DFT results

* tantalum disilicide in No. 180, Mn_Ta at the (0001) stacking fault, one half-crystal displaced by 1/6[2-1-10] relative to the other: PBEsol on r2SCAN geometries (remark: not checked against measurements; this method finds another magnetic state) segregation energy at the site closest to the fault plane (negative = bound) 0.297 eV, ΔE_seg (most favorable site near the fault, negative = segregation favored) -0.078 eV
* gold in No. 225, Y_Au at the (111) CTB: RPBE on rescaled r2SCAN geometries (VASP) (remark: not checked against measurements) segregation energy at the site closest to the fault plane (negative = bound) -0.010 eV, ΔE_seg (most favorable site near the fault, negative = segregation favored) -0.022 eV
* ZrN in Fm-3m, C on N's site at the coherent twin boundary through the cations on (111): PBEsol on r2SCAN geometries (remark: not checked against measurements; the reference site may not be converged) segregation energy at the site closest to the fault plane (negative = bound) 0.053 eV, ΔE_seg (most favorable site near the fault, negative = segregation favored) -0.037 eV
* niobium in No. 229, Ru replacing Nb at the peak of the γ-surface path for a 1/2[1-11] displacement on (110): PBEsol on r2SCAN geometries (remark: not checked against measurements) segregation energy at the site closest to the fault plane (negative = bound) 0.309 eV, ΔE_seg (most favorable site near the fault, negative = segregation favored) 0.019 eV
* ruthenium aluminide in No. 221, titanium replacing ruthenium at the fault corresponding to the peak of the [001](110) GSFE curve: PBEsol on r2SCAN geometries (remark: not checked against measurements; the reference site may not be converged; the straight path's top, though a path that relaxes sideways is lower) segregation energy at the site closest to the fault plane (negative = bound) -0.243 eV, ΔE_seg at the r2SCAN-preferred site near the fault (not the lowest-energy site in the present method), negative if bound -0.117 eV
* titanium in No. 194, Ga_Ti at the (0001) I2 stacking fault: r²SCAN (remark: not checked against measurements; this method probably overstates the magnetism) segregation energy at the site closest to the fault plane (negative = bound) -0.264 eV
* Al-terminated NiAl(100) with one Al atom in the surface plane replaced by Ag: rev-vdW-DF2 (remark: this method missed its lab check on pure metals) segregation energy relative to the equivalent site 5.7 Å below the surface (negative if this site is favored) -1.58 eV
* hafnium in No. 194, Au_Hf at the (0001) I2 stacking fault: PBEsol on r2SCAN geometries (remark: not checked against measurements) segregation energy at the site closest to the fault plane (negative = bound) -0.269 eV